DFT results

Within r2SCAN, intermetallic CaTc$_{2}$ (P6$_{3}$/mmc) is found to have a K$_{0}$ of 149 GPa.
Within r2SCAN, lithium scandium beryllium phosphide (LiScBeP$_{2}$) (P3m1) is found to have a K$_{0}$ of 88 GPa.
YbScNiSi2 (C2/m) was studied in r2SCAN, where its K$_{0}$ equals 103 GPa.
Within r2SCAN, sodium lithium fluoride (NaLi$_{4}$F$_{5}$) (I4/m) is found to have a K$_{0}$ of 70 GPa.